DFT results

Task: estimate the WC result for BaZrAs2 [No. 194].
Answer: formation energy -1.13 eV per atom

Q: What does DFT-r2SCAN give for Ta2Hf5 [I4/mmm]?
A: The formation energy is 0.11 eV per atom.

Task: estimate the rev-vdW-DF2 result for Ta2Pd3Ag [P4mm] (remark: doubtful: it includes the strain energy of another functional's geometry).
Answer: formation energy -0.24 eV per atom

Task: estimate the OFR2 result for ZrPtSSe3 [No. 6] (remark: doubtful: it includes the strain energy of another functional's geometry).
Answer: formation energy -0.91 eV per atom

Task: estimate the PET-OMAD-S (machine-learned potential) result for In3Ga2B2N7 [R3m].
Answer: formation energy -0.09 eV per atom

Q: What does SCAN give for AgLiAl2Se4 [No. 82] (remark: doubtful: it includes the strain energy of another functional's geometry)?
A: The formation energy is -0.98 eV per atom.

Q: What does PET-OMat-S (machine-learned potential) give for MgLa2InN [No. 123]?
A: The formation energy is -0.76 eV per atom.

Task: estimate the DFT-HSE06 result for Ti2PdAl8 [No. 123] (remark: doubtful: it includes the strain energy of another functional's geometry).
Answer: formation energy -0.47 eV per atom